a free-standing (0001) film of 4 cation layers cut from hexagonal (P-3m1) La2O3, indexed on a 3.9 × 3.9 × 6.1 Å cell, 2×2 cell, with 1 H2O taken up on each face per 53 Å² cell by r2SCAN on r2SCAN+rVV10 geometries (remark: not checked against measurements; it may have no barrier to the lower form; only metastable) -> energy relative to the bulk hexagonal (P-3m1) phase and free H2O at 0 K 220.1 meV per cation